First-principles data

| Compound | Method | Remark | Log10 of the desorption rate constant in s⁻¹ (200 °C) | Log10 of the desorption rate constant in s⁻¹ (300 °C) | Log10 of the desorption rate constant in s⁻¹ (400 °C) |
|---|---|---|---|---|---|
| SiH$_4$ on Si-terminated TiSi(210) (b < c < a setting) | detailed balance with unit sticking on optB88-vdW//rev-vdW-DF2 | the same calculation in rev-vdW-DF2 missed its lab check on binding energies | 5.8 | 7.6 | 8.8 |